Simulation summary

crystal & space group & system & theory & remark & surface formation energy [J/m^2] \\
\hline
Nb5Se4 & I4/m & (001) surface, 3.4 Å film & HSE06 & doubtful: it includes the strain energy of another functional's geometry & 1.33 \\
Ta$_{3}$W$_{2}$Ru(110) & P4/mmm & 6.8 Å film & HSEsol & doubtful: it includes the strain energy of another functional's geometry & 3.53 \\
copper pyrovanadate(010) & Fdd2 & 10.2 Å film & WC & not the ground state; doubtful: it includes the strain energy of another functional's geometry & 0.48 \\
Li$_{2}$AuSn$_{2}$(001) & I4$_{1}$/amd & 9.8 Å film & PBEsol & - & 0.99 \\